cubic boron phosphide, scandium-on-boron substitution (ScB), with the pure elements as reservoirs by r²SCAN with HSE06 band edges (remark: not converged with the cell's size; not checked against measurements) -> E_form (EF at midgap) 3.90 eV, preferred defect charge q with the electron chemical potential at mid-gap 0.00 e